DFT results

Task: estimate the r2SCAN result for monoclinic La2ThPO4 (space group P2/m, no. 10).
Answer: net magnetic moment μ 0.00 Bohr magnetons per atom

Q: What does PBE give for orthorhombic SrPt (space group Cmcm, no. 63)?
A: The net magnetic moment μ is 0.00 Bohr magnetons per atom.

Task: estimate the r2SCAN result for antifluorite magnesium stannide (space group Fm-3m, no. 225).
Answer: net magnetic moment μ 0.00 Bohr magnetons per atom

Q: What does r²SCAN+rVV10 give for CaPtF6 (space group R-3)?
A: The net magnetic moment μ is 0.00 Bohr magnetons per atom.